DFT results

Q: What does RPBE give for C at the Σ5 (310)[001] symmetric tilt grain boundary in fcc Cu (1.24 solute atoms per nm²) (remark: the same calculation in r2SCAN missed its lab check)?
A: The segregation energy at the most stable site, relative to the most stable site in bulk Cu (negative = bound) is -0.72 eV.